Simulation summary

PBE0-D3(BJ)//ωB97X-D3(BJ) run on gaseous C6F14, name: perfluorohexane (remark: not checked against measurements) finished: adiabatic electron affinity (the anion is much stretched) = 0.15 eV, anion vertical detachment energy (the anion is much stretched) = 3.23 eV
PBE0-D3(BJ)//ωB97X-D3(BJ) run on gaseous BMe2Cl, name: chlorodimethylborane (remark: not checked against measurements; the ion is at best metastable) finished: adiabatic electron affinity = -0.31 eV, anion vertical detachment energy = 0.50 eV
ωB97M-V//ωB97X-D3(BJ) run on gaseous MoCl2(NCMe), name: (acetonitrile)dichloromolybdenum (remark: not checked against measurements; a ground state's spin is unsure) finished: adiabatic electron affinity = 1.80 eV, anion vertical detachment energy = 2.45 eV
r2SCAN-D4//ωB97X-D3(BJ) run on gaseous AlHCl2, name: dichlorohydridoaluminium (remark: not checked against measurements) finished: adiabatic electron affinity = 1.08 eV, anion vertical detachment energy = 2.13 eV
ωB97M-V//ωB97X-D3(BJ) run on gaseous Ir(MeCp)(chd), name: (1,3-cyclohexadiene)(methylcyclopentadienyl)iridium (remark: not checked against measurements; the ion is at best metastable) finished: adiabatic electron affinity (the anion is rearranged) = -0.82 eV, anion vertical detachment energy (the anion is rearranged) = 1.24 eV
ωB97M-V//ωB97X-D3(BJ) run on gaseous Co(CO)2, name: dicarbonylcobalt (remark: not checked against measurements; the double hybrid and the other functionals disagree; a ground state's spin is unsure; spin-contaminated) finished: adiabatic electron affinity = 0.69 eV, anion vertical detachment energy = 0.84 eV
ωB97M-V//ωB97X-D3(BJ) run on gaseous SiMe2Et, name: ethyldimethylsilicon finished: adiabatic electron affinity = 0.98 eV
ωB97M-V//ωB97X-D3(BJ) run on gaseous HN3, name: hydrazoic acid (remark: the ion is at best metastable) finished: adiabatic electron affinity = -0.06 eV
PBE0-D3(BJ)//ωB97X-D3(BJ) run on gaseous CHCl2Br, name: bromodichloromethane (remark: not checked against measurements) finished: adiabatic electron affinity (the anion is in loosely held pieces) = 1.37 eV, anion vertical detachment energy (the anion is in loosely held pieces) = 3.61 eV
CCSD(T)//ωB97X-D3(BJ) run on gaseous TeO2F2, name: difluorodioxotellurium finished: adiabatic electron affinity = 3.09 eV
ωB97M-V//ωB97X-D3(BJ) run on gaseous CF3S (remark: not checked against measurements) finished: adiabatic electron affinity = 3.33 eV
ωB97M-V//ωB97X-D3(BJ) run on gaseous SOCl2, name: thionyl chloride finished: adiabatic electron affinity = 2.44 eV
B2GP-PLYP-D3(BJ)//ωB97X-D3(BJ) run on gaseous AsI2, name: arsenic diiodide (remark: not checked against measurements; a ground state's spin is unsure) finished: adiabatic electron affinity = 2.01 eV
B2GP-PLYP-D3(BJ)//ωB97X-D3(BJ) run on gaseous BO, name: boron monoxide finished: adiabatic electron affinity = 2.45 eV
PBE0-D3(BJ)//ωB97X-D3(BJ) run on gaseous SiMeCl, name: chloro(methyl)silicon (remark: this method's mean absolute error is over its lab check's limit) finished: adiabatic electron affinity = 0.94 eV
CCSD(T)//ωB97X-D3(BJ) run on gaseous TeCl, name: tellurium monochloride finished: adiabatic electron affinity = 2.33 eV
PBE0-D3(BJ)//ωB97X-D3(BJ) run on gaseous MnBr(CO)2, name: bromodicarbonylmanganese (remark: not checked against measurements; a ground state's spin is unsure) finished: adiabatic electron affinity = 1.81 eV, anion vertical detachment energy = 2.29 eV
B2GP-PLYP-D3(BJ)//ωB97X-D3(BJ) run on gaseous Mo(OAc)2, name: bis(acetato)molybdenum (remark: not checked against measurements; a ground state's spin is unsure) finished: adiabatic electron affinity = 0.27 eV, anion vertical detachment energy = 2.30 eV
ωB97M-V//ωB97X-D3(BJ) run on gaseous AlCl(hfac), name: chloro(hexafluoroacetylacetonato)aluminium (remark: not checked against measurements; a ground state's spin is unsure) finished: adiabatic electron affinity = 1.71 eV
ωB97M-V//ωB97X-D3(BJ) run on gaseous SiH(py), name: hydrido(pyridine)silicon (remark: not checked against measurements; spin-contaminated) finished: adiabatic electron affinity = 0.73 eV
r2SCAN-D4//ωB97X-D3(BJ) run on gaseous Zr(NEt2)4, name: tetrakis(diethylamido)zirconium (remark: not checked against measurements; more diffuse functions might bind the anion more; the ion is at best metastable) finished: adiabatic electron affinity = -0.18 eV, anion vertical detachment energy = 0.09 eV
PBE0-D3(BJ)//ωB97X-D3(BJ) run on gaseous SiHF, name: fluorosilylene (remark: this method's mean absolute error is over its lab check's limit) finished: adiabatic electron affinity = 0.88 eV
ωB97M-V//ωB97X-D3(BJ) run on gaseous In(NHMe)2, name: bis(methylamido)indium (remark: not checked against measurements) finished: adiabatic electron affinity = 1.91 eV
CCSD(T)//ωB97X-D3(BJ) run on gaseous NbOF, name: fluorooxoniobium (remark: not checked against measurements; a ground state's spin is unsure) finished: adiabatic electron affinity = 1.46 eV, anion vertical detachment energy = 1.65 eV
CCSD(T)//ωB97X-D3(BJ) run on gaseous V(OH)2, name: dihydroxovanadium (remark: not checked against measurements; a ground state's spin is unsure) finished: adiabatic electron affinity = 0.22 eV, anion vertical detachment energy = 0.21 eV
ωB97M-V//ωB97X-D3(BJ) run on gaseous Mg(SiH3), name: (silyl)magnesium (remark: not checked against measurements) finished: adiabatic electron affinity = 1.29 eV
CCSD(T)//ωB97X-D3(BJ) run on gaseous CrBr, name: chromium monobromide (remark: not checked against measurements; a ground state's spin is unsure) finished: adiabatic electron affinity = 1.24 eV, anion vertical detachment energy = 1.43 eV
PBE0-D3(BJ)//ωB97X-D3(BJ) run on gaseous Ru(allyl)2(cod), name: bis(allyl)(1,5-cyclooctadiene)ruthenium (remark: not checked against measurements; the ion is at best metastable) finished: adiabatic electron affinity (the anion is rearranged) = 0.04 eV, anion vertical detachment energy (the anion is rearranged) = 1.65 eV
ωB97M-V//ωB97X-D3(BJ) run on gaseous Ir(EtCp)(cod), name: (1,5-cyclooctadiene)(ethylcyclopentadienyl)iridium (remark: not checked against measurements; the ion is at best metastable) finished: adiabatic electron affinity = -0.79 eV, anion vertical detachment energy = 0.38 eV
CCSD(T)//ωB97X-D3(BJ) run on gaseous BCl2(NEtMe), name: dichloro(ethylmethylamino)borane (remark: not checked against measurements; the ion is at best metastable; a dipole-bound anion wouldn't show in this basis) finished: adiabatic electron affinity = -0.68 eV
PBE0-D3(BJ)//ωB97X-D3(BJ) run on gaseous Hf(NEtMe)2, name: bis(ethylmethylamido)hafnium (remark: not checked against measurements; more diffuse functions might bind the anion more) finished: adiabatic electron affinity = 0.16 eV, anion vertical detachment energy = 0.31 eV
ωB97M-V//ωB97X-D3(BJ) run on gaseous FeBr(CO)2, name: bromodicarbonyliron (remark: not checked against measurements; unsure, as CCSD(T) disagrees; a ground state's spin is unsure; spin-contaminated) finished: adiabatic electron affinity = 1.86 eV